First-principles data

Ag6GaSn (P-6m2) / PET-OMat-S (machine-learned potential) / volume: 19 Å³/atom
GeAsSe, free-standing 2D crystal / HSE06 / ionization energy: 6.2 eV
Ta4CP3 (Pm-3m) / LDA / density of states within about 0.4 eV of the Fermi level: 0.549 states/eV per atom
WMoSi4(110) surface (Cmme), t_film = 3.9 Å / PET-MAD-S 1.6 (machine-learned potential) / surface energy: 2.6 J/m2